With r2SCAN, we obtain for triclinic SnS in P1, no. 1 a density of 4.75 g/cm³ and a cohesive energy of 3.57 eV/atom. Experimentally, SnS (Pnma) has a cohesive energy of 682 kJ/mol (heats of formation). Experimentally, SnS (orthorhombic, Pnma) has a density of 5.08 g/cm³.